## adsorbate-free Si(100) with dimers buckled in a p(2×2) pattern relative to a-Al2O3 (OH coverage 7.2 nm⁻²), initial uptake of SiH3Cl with no inhibitor, under 10 Pa of precursor
transition-state theory on rev-vdW-DF2//r2SCAN+rVV10 (no better than guessing on published processes) results
remark: this method missed its lab check on sticking probabilities; first steps on ideal surfaces, not a film's selectivity; one patch of a glass that a learned potential made; the slab has a lower form; this approach missed its lab check on selectivity; uptake on Al2O3 may be too high
Δlog₁₀(uptake rate) at 400 °C (bare Si minus Al2O3): 1.9
Δlog₁₀(uptake rate) at 500 °C (bare Si minus Al2O3): 1.6